First-principles data

- Zr2Ti4C3S3 (space group C2/c): DFT-r2SCAN density of states at the Fermi level 0.23 per eV per atom
- ScRu6Ga5 (space group Immm): DFT-r2SCAN density of states at the Fermi level 0.73 per eV per atom
- Sc5AlSb2 (space group I4/mcm): DFT-r2SCAN density of states at the Fermi level 0.67 per eV per atom
- MnVS4 (space group P2/m): r2SCAN+rVV10 density of states at the Fermi level 0.25 per eV per atom
- Mg2In3Sn2 (space group P-1): DFT-r2SCAN density of states at the Fermi level 0.42 per eV per atom
- BaMg2Ag2In2 (space group R-3m): DFT-r2SCAN density of states at the Fermi level 0.35 per eV per atom
- CuV6O15 (space group P1): r2SCAN+U density of states at the Fermi level 0.21 per eV per atom
- ScIrAl (space group Pnma): DFT-r2SCAN density of states at the Fermi level 0.64 per eV per atom
- YScMg4Zn2 (space group P-4m2): DFT-r2SCAN density of states at the Fermi level 0.39 per eV per atom
- Mg2Ni3Sn (space group R-3m): DFT-r2SCAN density of states at the Fermi level 0.44 per eV per atom
- Ba4SrInAl5 (space group P-6m2): DFT-r2SCAN density of states at the Fermi level 0.75 per eV per atom
- Nb2CoIr9 (space group P4/mmm): DFT-r2SCAN density of states at the Fermi level 0.59 per eV per atom
- Ba2LaTeO6 (space group C2/m): DFT-r2SCAN density of states at the Fermi level 0.26 per eV per atom
- La2Mo2N5 (space group P4/mmm): DFT-r2SCAN density of states at the Fermi level 0.24 per eV per atom
- Zr2RhIrGe2 (space group Pmc21): DFT-r2SCAN density of states at the Fermi level 0.60 per eV per atom
- VCrP2 (space group Pmc21): DFT-r2SCAN density of states at the Fermi level 0.068 per eV per atom